Task: estimate the r2SCAN meta-GGA result for substitutional In on an Hf site near the amorphous HfO2/amorphous In3GaZn2O8 interface (a-HfO2 side, 2.1 Å from interface 2, site with 7 O nearest neighbors) (remark: one site in one model; a metastable level in HSE06; the glass itself may hold the carrier; the same calculation in HSE06 missed its lab check).
Answer: thermodynamic transition level ε(0/-1) relative to the valence band maximum of amorphous In3GaZn2O8 0.08 eV

Task: estimate the TASK result for O_i near the a-Al2O3/a-In3GaZn2O8 interface (a-Al2O3 side, 5.0 Å from interface 2, nearest neighbors 2 Al and 1 O (q = 0), 3 Al (q = -2)) (remark: one site in one model; a metastable level in HSE06; its depth differs with its charge; the same calculation in HSE06 missed its lab check).
Answer: thermodynamic transition level ε(0/-1) relative to the valence band maximum of amorphous In3GaZn2O8 0.84 eV and thermodynamic transition level ε(-1/-2) relative to the valence band maximum of amorphous In3GaZn2O8 0.20 eV